First-principles data

With DFT (r2SCAN), we obtain for the La-Rh-Al compound LaRhAl₅ (P4/mmm, #123) a La 5d PDOS per atom integrated over occupied states of 2.9, a barycentre of the filled part of the La 5d band referenced to the Fermi energy of -2.46 eV, a La 4f PDOS per atom integrated over occupied states of 0.1, a barycentre of the filled part of the La 4f band referenced to the Fermi energy of -1.57 eV, a Rh 4d PDOS per atom integrated over occupied states of 8.5 and a barycentre of the filled part of the Rh 4d band referenced to the Fermi energy of -3.29 eV.
With DFT (r2SCAN), we obtain for EuCrPoO₆ (P-31c, #163) a Po 6p PDOS per atom integrated over occupied states of 1.3, a barycentre of the filled part of the Po 6p band referenced to the Fermi energy of -5.81 eV, an O 2p PDOS per atom integrated over occupied states of 4.9 and a barycentre of the filled part of the O 2p band referenced to the Fermi energy of -3.33 eV.
With r2SCAN+rVV10, we obtain for NiPS4 (P-1) a Ni 3d PDOS per atom integrated over occupied states of 8.5, a nickel 3d band centre (filled states only, valence band top at zero) of -2.16 eV, a P 3p PDOS per atom integrated over occupied states of 2.8, a S 3p PDOS per atom integrated over occupied states of 4.5 and a sulfur 3p band centre (filled states only, valence band top at zero) of -2.79 eV.
With r2SCAN+rVV10, we obtain for La₆As₂P₃Se (C2/m, #12) a La 5d PDOS per atom integrated over occupied states of 1.9, a La 4f PDOS per atom integrated over occupied states of 0.2, a barycentre of the filled part of the La 4f band referenced to the Fermi energy of -2.01 eV, an As 4s PDOS per atom integrated over occupied states of 1.5, a barycentre of the filled part of the As 4s band referenced to the Fermi energy of -10.14 eV and an As 4p PDOS per atom integrated over occupied states of 3.8.
With DFT (r2SCAN), we obtain for neodymium hydroxychloride (Nd(OH)₂Cl) (P2₁/m, #11) a Nd 5d PDOS per atom integrated over occupied states of 1.2, a neodymium 5d band centre (filled states only, valence band top at zero) of -2.39 eV, an O 2p PDOS per atom integrated over occupied states of 4.9, an oxygen 2p band centre (filled states only, valence band top at zero) of -2.34 eV, a H 1s PDOS per atom integrated over occupied states of 0.3 and a hydrogen 1s band centre (filled states only, valence band top at zero) of -5.08 eV.
Calculations on the iron vanadium oxide FeV₂O₆ (P2₁/c, #14) with r2SCAN+U yield a Fe 3d PDOS per atom integrated over occupied states of 5.6, an iron 3d band centre (filled states only, valence band top at zero) of -6.68 eV, a V 3d PDOS per atom integrated over occupied states of 2.9, a vanadium 3d band centre (filled states only, valence band top at zero) of -4.18 eV, an O 2p PDOS per atom integrated over occupied states of 4.9 and an oxygen 2p band centre (filled states only, valence band top at zero) of -3.86 eV.
With DFT (r2SCAN), we obtain for the Ce-Ag-In compound CeAg₂In (Fm-3m, #225) an In 5s PDOS per atom integrated over occupied states of 1.3, a barycentre of the filled part of the In 5s band referenced to the Fermi energy of -5.54 eV, an In 5p PDOS per atom integrated over occupied states of 2.5 and a barycentre of the filled part of the In 5p band referenced to the Fermi energy of -1.94 eV.
Calculations on Ni6Zn2Al (P-62m) with DFT (r2SCAN) yield a Ni 3d PDOS per atom integrated over occupied states of 9.0, a barycentre of the filled part of the Ni 3d band referenced to the Fermi energy of -1.69 eV, a Zn 3d PDOS per atom integrated over occupied states of 10, a barycentre of the filled part of the Zn 3d band referenced to the Fermi energy of -7.35 eV, an Al 3p PDOS per atom integrated over occupied states of 2.5 and a barycentre of the filled part of the Al 3p band referenced to the Fermi energy of -4.36 eV.
With DFT (r2SCAN), we obtain for NiPd3Au2 (Cmmm) a Ni 3d PDOS per atom integrated over occupied states of 8.7, a barycentre of the filled part of the Ni 3d band referenced to the Fermi energy of -2.03 eV, a Pd 4d PDOS per atom integrated over occupied states of 9.4, a barycentre of the filled part of the Pd 4d band referenced to the Fermi energy of -2.46 eV, an Au 5d PDOS per atom integrated over occupied states of 9.7 and a barycentre of the filled part of the Au 5d band referenced to the Fermi energy of -4.20 eV.
With DFT (r2SCAN), we obtain for MgIrPdZn (F-43m) an Ir 5d PDOS per atom integrated over occupied states of 8.7, a barycentre of the filled part of the Ir 5d band referenced to the Fermi energy of -1.99 eV, a Pd 4d PDOS per atom integrated over occupied states of 9.5, a barycentre of the filled part of the Pd 4d band referenced to the Fermi energy of -3.11 eV, a Zn 3d PDOS per atom integrated over occupied states of 10 and a barycentre of the filled part of the Zn 3d band referenced to the Fermi energy of -6.85 eV.
With DFT (r2SCAN), we obtain for the Pd-Cu-Ga compound Pd₁₂CuGa₃ (P4/mmm, #123) a Ga 4p PDOS per atom integrated over occupied states of 2.0 and a barycentre of the filled part of the Ga 4p band referenced to the Fermi energy of -3.89 eV.
Calculations on the Mn-Cu-Au compound MnCu₃Au₂ (Fddd, #70) with DFT (r2SCAN) yield a Mn 3d PDOS per atom integrated over occupied states of 5.5, a barycentre of the filled part of the Mn 3d band referenced to the Fermi energy of -3.38 eV, a Cu 3d PDOS per atom integrated over occupied states of 9.8, a barycentre of the filled part of the Cu 3d band referenced to the Fermi energy of -2.76 eV, an Au 5d PDOS per atom integrated over occupied states of 9.7 and a barycentre of the filled part of the Au 5d band referenced to the Fermi energy of -5.23 eV.
With r2SCAN+U+rVV10, we obtain for the francium iron chloride Fr₃FeCl₅ (I4/mcm, #140) a Fe 3d PDOS per atom integrated over occupied states of 6.2, an iron 3d band centre (filled states only, valence band top at zero) of -3.63 eV, a Cl 3p PDOS per atom integrated over occupied states of 5.7 and a chlorine 3p band centre (filled states only, valence band top at zero) of -2.24 eV.
With r2SCAN+rVV10, we obtain for the bismuth tin sulfide Bi₂Sn₃S₈ (C2/m, #12) a S 3p PDOS per atom integrated over occupied states of 4.6 and a sulfur 3p band centre (filled states only, valence band top at zero) of -3.16 eV.
With r2SCAN+rVV10, we obtain for C3H8NNaO6S (P21/c) a H 1s PDOS per atom integrated over occupied states of 0.5, a hydrogen 1s band centre (filled states only, valence band top at zero) of -6.09 eV, a S 3p PDOS per atom integrated over occupied states of 1.5 and a sulfur 3p band centre (filled states only, valence band top at zero) of -6.41 eV.
Calculations on Sr2ZnSi (Amm2) with DFT (r2SCAN) yield a Zn 3d PDOS per atom integrated over occupied states of 10, a barycentre of the filled part of the Zn 3d band referenced to the Fermi energy of -7.18 eV, a Si 3p PDOS per atom integrated over occupied states of 4.2 and a barycentre of the filled part of the Si 3p band referenced to the Fermi energy of -1.53 eV.